DFT results

PBEsol predicts that Ti4PAsBi2 [P2/m] has an enthalpy of formation of -0.7 eV per atom. HSE06 predicts that Mg4NbO5 [I4/m] has an enthalpy of formation of -2.3 eV per atom. BLYP gives MgAl2HfO6 [R3] an enthalpy of formation of -3.3 eV per atom. r²SCAN gives Zr4PbGe [Imma] an enthalpy of formation of -0.5 eV per atom.